crystal & space group & lab value & theory & magnetic moment [μ_B/atom] \\
\hline
BaV(PO₄)₂ & C2/m & - & r²SCAN+U & 0.00 \\
YCu3V4O12 & C2/m & - & r²SCAN+U & 0.10 \\
Li2RhF6 & P42/mnm & - & r²SCAN & 0.11 \\
CaZnNiF₆ & P4₂nm & - & r²SCAN+U & 0.00 \\
V₂Si₄O₁₁ & P1̄ & - & r²SCAN+U & 0.00 \\
Ba₃V₂S₇ & P6₃ & - & r²SCAN+rVV10 & 0.17 \\
Na₂CoGeO₄ & Pc & - & r²SCAN+U & 0.38 \\
Rb₂MnH₅ & P4/mmm & - & r²SCAN & 0.00 \\
Bi2NiMnO6 & C2/c & Bi2NiMnO6 (C2): saturation moment per atom 0.4 μB (bulk) & r²SCAN+U & 0.50 \\
LaCoIrO₆ & P312 & - & r²SCAN+U & 0.00 \\
YMoO3 & Pnma & - & r²SCAN+U & 0.00 \\
ScTiCoNi & F4̄3m & - & r²SCAN & 0.39 \\
Cr3C2 & Pnma & - & r²SCAN & 0.00 \\
Sr2TaVO6 & I4/m & - & r²SCAN+U & 0.00 \\
FeNbMoO₆ & P4₂nm & - & r²SCAN+U & 0.00 \\
Bi₃FeO₆ & Cmc2₁ & - & r²SCAN+U & 0.00 \\